Simulation summary

crystal & space group & case & method & remark & result \\
\hline
Al2TeSe4 & I4/m & +1% biaxial strain in the (001) plane & PBEsol & without LO-TO splitting & ω$_{max}$(Γ) 404 1/cm \\
Cd$_2$O$_3$Sr & Cmmm & - & HSE06 & - & theoretical bandgap energy 0.9 eV \\
ordered Sn$_{0.5}$Ge$_{2.5}$N$_4$ & F-43m & - & r2SCAN & - & lattice parameter a 8.371 Å; crystallographic density D$_x$ 6.726 g cm⁻³; mean NN distance 1.962 Å; min. Sn–1NN distance 2.018 Å; largest Sn–ligand distance in the first coordination shell 2.018 Å \\
Ga$_4$N$_3$P & P3m1 & - & r2SCAN+SOC & - & density of states within about 0.2 eV of the Fermi energy 0.045 states/eV per atom \\